Computed values

monoclinic BaMg₃TiN₄ in Cm, absolute temperature 600 K; r2SCAN; lattice component of thermal conductivity (κl) 4.1 W m⁻¹ K⁻¹; lattice thermal conductivity without isotope scattering 4.1 W m⁻¹ K⁻¹; phonon thermal conductivity for a grain size of 100 nm 3.2 W m⁻¹ K⁻¹; thermal diffusivity due to phonons 1.5 mm²/s; ρc_v 2.76 MJ/(m³ K); heat-capacity-weighted anharmonic phonon linewidth as a percentage of frequency 2.6
tetragonal NiAl₂O₄ in P4₁22, absolute temperature 600 K; r²SCAN+U; phonon thermal conductivity along the a axis 14 W m⁻¹ K⁻¹; phonon thermal conductivity along b 14 W m⁻¹ K⁻¹; lattice thermal conductivity along the c axis 16 W m⁻¹ K⁻¹
scheelite-type ErVO₄, absolute temperature 300 K; r2SCAN; phonon thermal conductivity along the a axis 7.0 W m⁻¹ K⁻¹; phonon thermal conductivity along b 7.0 W m⁻¹ K⁻¹; lattice thermal conductivity along the c axis 5.7 W m⁻¹ K⁻¹
triclinic CuIrF₆ in P-1, absolute temperature 300 K; r2SCAN; phonon thermal conductivity along the a axis 5.9 W m⁻¹ K⁻¹; phonon thermal conductivity along b 3.1 W m⁻¹ K⁻¹; lattice thermal conductivity along the c axis 7.3 W m⁻¹ K⁻¹
tetragonal BaZnTiSe₄ in P4/nbm, absolute temperature 300 K; r²SCAN+rVV10; lattice component of thermal conductivity (κl) 1.9 W m⁻¹ K⁻¹; lattice thermal conductivity without isotope scattering 1.9 W m⁻¹ K⁻¹; phonon thermal conductivity for a grain size of 100 nm 1.4 W m⁻¹ K⁻¹; thermal diffusivity due to phonons 1.4 mm²/s; ρc_v 1.34 MJ/(m³ K); heat-capacity-weighted anharmonic phonon linewidth as a percentage of frequency 2.1
zinc blende ZnTe, absolute temperature 600 K; r²SCAN+rVV10; lattice component of thermal conductivity (κl) 8.2 W m⁻¹ K⁻¹; lattice thermal conductivity without isotope scattering 8.3 W m⁻¹ K⁻¹; phonon thermal conductivity for a grain size of 100 nm 3.9 W m⁻¹ K⁻¹; thermal diffusivity due to phonons 5.6 mm²/s; ρc_v 1.46 MJ/(m³ K); heat-capacity-weighted anharmonic phonon linewidth as a percentage of frequency 3.2
rhombohedral Ag₄GeP₁₀ in R3m, absolute temperature 600 K; r2SCAN (remark: metallic, and in good metals electrons carry most of the heat; the lattice part leaves out scattering by electrons, so may be too high); phonon thermal conductivity along the a axis 0.97 W m⁻¹ K⁻¹; phonon thermal conductivity along b 0.97 W m⁻¹ K⁻¹; lattice thermal conductivity along the c axis 1.0 W m⁻¹ K⁻¹
orthorhombic Mg₁₄NiCoO₁₆ in Pmmm, absolute temperature 600 K; r²SCAN+U; phonon thermal conductivity along the a axis 16 W m⁻¹ K⁻¹; phonon thermal conductivity along b 17 W m⁻¹ K⁻¹; lattice thermal conductivity along the c axis 14 W m⁻¹ K⁻¹
Zn2SiS4 in I-42m, at 600 K; r2SCAN; phonon thermal conductivity along the a axis 5.3 W m⁻¹ K⁻¹; phonon thermal conductivity along b 5.3 W m⁻¹ K⁻¹; lattice thermal conductivity along the c axis 7.3 W m⁻¹ K⁻¹
MgSc2SnO6 in R3, at 300 K; r2SCAN; lattice component of thermal conductivity (κl) 11 W m⁻¹ K⁻¹; lattice thermal conductivity without isotope scattering 11 W m⁻¹ K⁻¹; phonon thermal conductivity for a grain size of 100 nm 5.8 W m⁻¹ K⁻¹; thermal diffusivity due to phonons 4.0 mm²/s; ρc_v 2.73 MJ/(m³ K); heat-capacity-weighted anharmonic phonon linewidth as a percentage of frequency 1.4
orthorhombic Al₄VO₇ in Cmcm, absolute temperature 300 K; r²SCAN+U; lattice component of thermal conductivity (κl) 17 W m⁻¹ K⁻¹; lattice thermal conductivity without isotope scattering 17 W m⁻¹ K⁻¹; phonon thermal conductivity for a grain size of 100 nm 9.7 W m⁻¹ K⁻¹; thermal diffusivity due to phonons 7.0 mm²/s; ρc_v 2.38 MJ/(m³ K); heat-capacity-weighted anharmonic phonon linewidth as a percentage of frequency 0.75
rhombohedral Cu₃MgFe₂O₈ in R-3m, absolute temperature 300 K; r²SCAN+U (remark: metallic, and in good metals electrons carry most of the heat; the lattice part leaves out scattering by electrons, so may be too high); phonon thermal conductivity along the a axis 9.6 W m⁻¹ K⁻¹; phonon thermal conductivity along b 9.6 W m⁻¹ K⁻¹; lattice thermal conductivity along the c axis 11 W m⁻¹ K⁻¹
orthorhombic Na₂NiO₂ in Cmc2₁, absolute temperature 600 K; r²SCAN+U; phonon thermal conductivity along the a axis 9.9 W m⁻¹ K⁻¹; phonon thermal conductivity along b 2.2 W m⁻¹ K⁻¹; lattice thermal conductivity along the c axis 1.8 W m⁻¹ K⁻¹
MoSeS in P-6m2, at 600 K; r²SCAN+rVV10; lattice component of thermal conductivity (κl) 23 W m⁻¹ K⁻¹; lattice thermal conductivity without isotope scattering 24 W m⁻¹ K⁻¹; phonon thermal conductivity for a grain size of 100 nm 13 W m⁻¹ K⁻¹; thermal diffusivity due to phonons 11 mm²/s; ρc_v 2.07 MJ/(m³ K); heat-capacity-weighted anharmonic phonon linewidth as a percentage of frequency 0.56
hexagonal ordered W₀.₇₅Mo₀.₂₅S₂ in P-6m2, absolute temperature 300 K; r²SCAN+rVV10; phonon thermal conductivity along the a axis 180 W m⁻¹ K⁻¹; phonon thermal conductivity along b 180 W m⁻¹ K⁻¹; lattice thermal conductivity along the c axis 1.8 W m⁻¹ K⁻¹
NbNiGa in F-43m, at 600 K; r2SCAN; lattice component of thermal conductivity (κl) 14 W m⁻¹ K⁻¹; lattice thermal conductivity without isotope scattering 14 W m⁻¹ K⁻¹; phonon thermal conductivity for a grain size of 100 nm 9.8 W m⁻¹ K⁻¹; thermal diffusivity due to phonons 5.3 mm²/s; ρc_v 2.61 MJ/(m³ K); heat-capacity-weighted anharmonic phonon linewidth as a percentage of frequency 1.1
monoclinic Ca₂SnVO₆ in P2₁/c, absolute temperature 300 K; r²SCAN+U; phonon thermal conductivity along the a axis 6.0 W m⁻¹ K⁻¹; phonon thermal conductivity along b 5.7 W m⁻¹ K⁻¹; lattice thermal conductivity along the c axis 6.5 W m⁻¹ K⁻¹
orthorhombic Ni₃(AsO₄)₂, absolute temperature 600 K; r²SCAN+U; phonon thermal conductivity along the a axis 7.1 W m⁻¹ K⁻¹; phonon thermal conductivity along b 6.2 W m⁻¹ K⁻¹; lattice thermal conductivity along the c axis 7.8 W m⁻¹ K⁻¹
cubic CuAl₅Se₈ in F-43m, absolute temperature 600 K; r2SCAN; lattice component of thermal conductivity (κl) 2.8 W m⁻¹ K⁻¹; lattice thermal conductivity without isotope scattering 2.8 W m⁻¹ K⁻¹; phonon thermal conductivity for a grain size of 100 nm 2.0 W m⁻¹ K⁻¹; thermal diffusivity due to phonons 1.5 mm²/s; ρc_v 1.94 MJ/(m³ K); heat-capacity-weighted anharmonic phonon linewidth as a percentage of frequency 4.8
monoclinic CoTeO₄ in P2/m, absolute temperature 300 K; r²SCAN+U+rVV10; lattice component of thermal conductivity (κl) 14 W m⁻¹ K⁻¹; lattice thermal conductivity without isotope scattering 15 W m⁻¹ K⁻¹; phonon thermal conductivity for a grain size of 100 nm 9.4 W m⁻¹ K⁻¹; thermal diffusivity due to phonons 5.7 mm²/s; ρc_v 2.55 MJ/(m³ K); heat-capacity-weighted anharmonic phonon linewidth as a percentage of frequency 1.8
orthorhombic Ca₂ZrO₄ in Pbam, absolute temperature 600 K; r2SCAN; phonon thermal conductivity along the a axis 3.5 W m⁻¹ K⁻¹; phonon thermal conductivity along b 3.3 W m⁻¹ K⁻¹; lattice thermal conductivity along the c axis 6.5 W m⁻¹ K⁻¹
triclinic RuP₃O₉ in P-1, absolute temperature 600 K; r2SCAN; lattice component of thermal conductivity (κl) 2.9 W m⁻¹ K⁻¹; lattice thermal conductivity without isotope scattering 2.9 W m⁻¹ K⁻¹; phonon thermal conductivity for a grain size of 100 nm 2.4 W m⁻¹ K⁻¹; thermal diffusivity due to phonons 1.2 mm²/s; ρc_v 2.48 MJ/(m³ K); heat-capacity-weighted anharmonic phonon linewidth as a percentage of frequency 3.0
triclinic Li₃Ga(BO₃)₂ in P-1, absolute temperature 600 K; r2SCAN; lattice component of thermal conductivity (κl) 2.7 W m⁻¹ K⁻¹; lattice thermal conductivity without isotope scattering 2.8 W m⁻¹ K⁻¹; phonon thermal conductivity for a grain size of 100 nm 2.4 W m⁻¹ K⁻¹; thermal diffusivity due to phonons 0.76 mm²/s; ρc_v 3.63 MJ/(m³ K); heat-capacity-weighted anharmonic phonon linewidth as a percentage of frequency 5.9
rhombohedral Ni₂FeTaO₆ in R3, absolute temperature 300 K; r²SCAN+U; phonon thermal conductivity along the a axis 8.2 W m⁻¹ K⁻¹; phonon thermal conductivity along b 8.2 W m⁻¹ K⁻¹; lattice thermal conductivity along the c axis 8.2 W m⁻¹ K⁻¹
orthorhombic La₂ScTaO₇ in Imma, absolute temperature 300 K; r2SCAN; phonon thermal conductivity along the a axis 2.0 W m⁻¹ K⁻¹; phonon thermal conductivity along b 2.1 W m⁻¹ K⁻¹; lattice thermal conductivity along the c axis 1.6 W m⁻¹ K⁻¹
PbPa2O6 in P-3m1, at 300 K; r2SCAN; lattice component of thermal conductivity (κl) 3.0 W m⁻¹ K⁻¹; lattice thermal conductivity without isotope scattering 3.0 W m⁻¹ K⁻¹; phonon thermal conductivity for a grain size of 100 nm 2.5 W m⁻¹ K⁻¹; thermal diffusivity due to phonons 1.2 mm²/s; ρc_v 2.41 MJ/(m³ K); heat-capacity-weighted anharmonic phonon linewidth as a percentage of frequency 4.6
monoclinic FeSn(PO₄)₂ in P2₁/m, absolute temperature 600 K; r²SCAN+U; lattice component of thermal conductivity (κl) 2.9 W m⁻¹ K⁻¹; lattice thermal conductivity without isotope scattering 2.9 W m⁻¹ K⁻¹; phonon thermal conductivity for a grain size of 100 nm 2.3 W m⁻¹ K⁻¹; thermal diffusivity due to phonons 0.98 mm²/s; ρc_v 2.97 MJ/(m³ K); heat-capacity-weighted anharmonic phonon linewidth as a percentage of frequency 3.8
CoFeAlO4 in P4122, at 600 K; r²SCAN+U; lattice component of thermal conductivity (κl) 8.4 W m⁻¹ K⁻¹; lattice thermal conductivity without isotope scattering 8.4 W m⁻¹ K⁻¹; phonon thermal conductivity for a grain size of 100 nm 5.2 W m⁻¹ K⁻¹; thermal diffusivity due to phonons 2.2 mm²/s; ρc_v 3.75 MJ/(m³ K); heat-capacity-weighted anharmonic phonon linewidth as a percentage of frequency 3.0
orthorhombic RbSm₂CuS₄ in Cmcm, absolute temperature 600 K; r2SCAN; lattice component of thermal conductivity (κl) 1.3 W m⁻¹ K⁻¹; lattice thermal conductivity without isotope scattering 1.3 W m⁻¹ K⁻¹; phonon thermal conductivity for a grain size of 100 nm 1.1 W m⁻¹ K⁻¹; thermal diffusivity due to phonons 0.79 mm²/s; ρc_v 1.66 MJ/(m³ K); heat-capacity-weighted anharmonic phonon linewidth as a percentage of frequency 5.2
MnCrSb2O8 in Cmmm, at 600 K; r²SCAN+U; phonon thermal conductivity along the a axis 12 W m⁻¹ K⁻¹; phonon thermal conductivity along b 7.7 W m⁻¹ K⁻¹; lattice thermal conductivity along the c axis 17 W m⁻¹ K⁻¹
tetragonal Sr₂Ca₂SbAsO in I4mm, absolute temperature 600 K; r²SCAN+rVV10; lattice component of thermal conductivity (κl) 1.8 W m⁻¹ K⁻¹; lattice thermal conductivity without isotope scattering 1.8 W m⁻¹ K⁻¹; phonon thermal conductivity for a grain size of 100 nm 1.5 W m⁻¹ K⁻¹; thermal diffusivity due to phonons 1.2 mm²/s; ρc_v 1.57 MJ/(m³ K); heat-capacity-weighted anharmonic phonon linewidth as a percentage of frequency 4.5
MnSO3 in R-3, at 300 K; r²SCAN+U; lattice component of thermal conductivity (κl) 2.4 W m⁻¹ K⁻¹; lattice thermal conductivity without isotope scattering 2.4 W m⁻¹ K⁻¹; phonon thermal conductivity for a grain size of 100 nm 2.0 W m⁻¹ K⁻¹; thermal diffusivity due to phonons 1.0 mm²/s; ρc_v 2.32 MJ/(m³ K); heat-capacity-weighted anharmonic phonon linewidth as a percentage of frequency 2.9